Calculations on a (010) slab of FeSb₂ (iron diantimonide) (space group Pnnm) (9.6 Å film) with PBEsol (remark: doubtful) yield a mean distance to the nearest neighbour of 2.480 Å, a distance between the film's outermost nuclei of 8.422 Å and a shortest distance between two atoms of 2.420 Å.
With r2SCAN, we obtain for a (001)-oriented wolframite indium tantalate surface (7.8 Å film) a computed smallest direct gap of 3.225 eV.
With r2SCAN+rVV10, we obtain for an As_Te center (site 1 of 4) in Cd₅SeTe₄ (space group R3m) (1 in 16) (remark: doubtful: it includes the strain energy of another functional's geometry) a substitution energy of 1.59 eV.
Experimentally, unstrained AlAs (cubic, F-43m) has a band gap of 2.16 eV (indirect). With HSE06@PBE, we obtain for AlAs (aluminum arsenide) (space group Cmc2₁) (under -1% of biaxial strain in the (10-10) plane) a computed widest gap near the Fermi level of 2.254 eV and a computed gap between filled and empty levels of 2.254 eV.
With LDA, we obtain for HfGeSi₄N₈ (space group I-4) (remark: doubtful) a hole mass (harmonic mean over directions) of 2.443 m_e.
With PBEsol, we obtain for InBi (indium bismuthide) (space group P4/nmm) a density of states within about 0.2 eV of the Fermi level of 0.293 states/eV per atom and a mean Fermi velocity of 6.451 10⁵ m/s.
Calculations on Cu₂Al₃ (space group P-3m1) with EAM (force field) yield a volume of 13.7 Å³/atom.
Calculations on an In_Mo center (site 3 of 3) in TiMo₃N₂ (space group Imm2) (16.7% In) with WC yield a density of states within about 0.4 eV of the Fermi level of 0.579 states/eV per atom.
With PBE, we obtain for a (100)-oriented Pb₃SSeTe surface (space group I4mm) (4.4 Å film) (remark: doubtful: it includes the strain energy of another functional's geometry) a surface energy of 0.13 J/m2.
With PBE, we obtain for a Va_P⁰ center in Al₂SbP (space group P-4m2) (32-atom cell, from the pure elements) a defect formation energy of 3.65 eV.
With r2SCAN, we obtain for LaGdPt₂Bi₂ (space group P-4m2) a highest zone-centre vibration of the computed cell of 150.3 cm⁻¹, a largest spin moment on one atom of 7.048 μB and an energy of mixing from GdPtBi and LaPtBi in the F-43m structure of 7.174 meV/atom.
In the lab, Lu2O3 (Ia-3) shows an electron affinity of 2 eV. Calculations on a (0001)-oriented hexagonal lutetia surface (5.7 Å film) with PBE+D3(BJ) yield an electron affinity of 3.06 eV.
Calculations on a (11-20)-oriented RuCoAl₄ surface (space group R-3m) (4.0 Å film) with PBE yield a work function of 4.15 eV.
In the lab, Y2O3 (cubic, Ia-3) shows a mean surface energy of 1.66 J/m² (surface enthalpy). Calculations on the (010) surface of Y2O3 (space group Pccn) (12.1 Å film) with r2SCAN yield a surface energy of 0.66 J/m2.
Calculations on an Al_Hg center (site 2 of 3) in HgZnS₂ (space group Cm) (11.1% Al) with PBE yield a lattice constant a of 13.39 Å, a lattice constant b of 4.008 Å, a lattice constant c of 11.47 Å, a mean distance from the doped site to its 4 nearest neighbours of 2.300 Å and a change in volume per atom of -0.720 %.
With PBE, we obtain for a 2D sheet of HfSn₂Te₂S₃Se (remark: doubtful) a work function of 5.33 eV.